Calculated properties

- SrSiO3 (space group Pm-3m): r2SCAN meta-GGA E_f -2.99 eV/atom [experiment: SrSiO3 (C2/c): formation enthalpy -1633.9 kJ/mol, or -3.3868 eV/atom (298 K)]
- Ag2MgGeTe4 (space group I-4): PBEsol0 calculated energy gap 1.77 eV
- MgGeP2O8 (space group C2/m): DFT (PBEsol) GH 71.35 GPa, E_Hill 170.4 GPa, Poisson's ratio (Voigt–Reuss–Hill average) 0.194, longitudinal sound speed in the polycrystalline material 7.073 km/s, aggregate shear-wave velocity VS 4.357 km/s
- BeZn4Se3Te2 (space group Imm2), -1.5% uniaxial strain along [010]: r2SCAN meta-GGA static k value 9.7